At the DFT-r2SCAN level, Ag2Au4La3 (C2/m) shows a hyperbolic bandwidth of 0.00 eV and a mean imaginary dielectric constant ε₂ due to interband transitions at wavelengths of 800 to 2500 nm of 37. According to DFT-r2SCAN, Al2Rh2Y (P4/nmm) has a hyperbolic bandwidth of 0.00 eV and a mean imaginary dielectric constant ε₂ due to interband transitions at wavelengths of 800 to 2500 nm of 39. According to DFT-r2SCAN, Au3SnSr4 (Pmm2) has a hyperbolic bandwidth of 0.00 eV and a mean imaginary dielectric constant ε₂ due to interband transitions at wavelengths of 800 to 2500 nm of 24. According to DFT-r2SCAN, Y2Hf2N3 (C2/m) has a hyperbolic bandwidth of 0.00 eV and a mean imaginary dielectric constant ε₂ due to interband transitions at wavelengths of 800 to 2500 nm of 26. At the DFT-r2SCAN level, BaIn (Cmmm) shows a hyperbolic bandwidth of 0.00 eV and a mean imaginary dielectric constant ε₂ due to interband transitions at wavelengths of 800 to 2500 nm of 23. According to DFT-r2SCAN, AsAu2Sn (R-3m) has a hyperbolic bandwidth of 0.00 eV and a mean imaginary dielectric constant ε₂ due to interband transitions at wavelengths of 800 to 2500 nm of 62. According to DFT-r2SCAN, Nb4AuC2S (P-6m2) has a hyperbolic bandwidth of 0.00 eV and a mean imaginary dielectric constant ε₂ due to interband transitions at wavelengths of 800 to 2500 nm of 55. At the DFT-r2SCAN level, Ir2LaRh (R-3m) shows a hyperbolic bandwidth of 0.00 eV and a mean imaginary dielectric constant ε₂ due to interband transitions at wavelengths of 800 to 2500 nm of 51. At the DFT-r2SCAN level, Au3In4La2Pd (P-4m2) shows a hyperbolic bandwidth of 0.00 eV and a mean imaginary dielectric constant ε₂ due to interband transitions at wavelengths of 800 to 2500 nm of 29. At the DFT-r2SCAN level, FeMoV6 (Cmmm) shows a hyperbolic bandwidth of 0.00 eV and a mean imaginary dielectric constant ε₂ due to interband transitions at wavelengths of 800 to 2500 nm of 52. According to DFT-r2SCAN, Ga4Y (Imma) has a hyperbolic bandwidth of 0.00 eV and a mean imaginary dielectric constant ε₂ due to interband transitions at wavelengths of 800 to 2500 nm of 68. According to DFT-r2SCAN, Ag4BaLi8 (I4/mmm) has a hyperbolic bandwidth of 0.00 eV and a mean imaginary dielectric constant ε₂ due to interband transitions at wavelengths of 800 to 2500 nm of 42. According to DFT-r2SCAN, AuMgZn2 (Pmmn) has a hyperbolic bandwidth of 0.00 eV and a mean imaginary dielectric constant ε₂ due to interband transitions at wavelengths of 800 to 2500 nm of 47. At the DFT-r2SCAN level, Ca2Au6Sn (P-3m1) shows a hyperbolic bandwidth of 0.00 eV and a mean imaginary dielectric constant ε₂ due to interband transitions at wavelengths of 800 to 2500 nm of 46. According to DFT-r2SCAN, hcp indium has a hyperbolic bandwidth of 0.00 eV and a mean imaginary dielectric constant ε₂ due to interband transitions at wavelengths of 800 to 2500 nm of 63. At the DFT-r2SCAN level, Au5In2Sr (Immm) shows a hyperbolic bandwidth of 0.00 eV and a mean imaginary dielectric constant ε₂ due to interband transitions at wavelengths of 800 to 2500 nm of 44.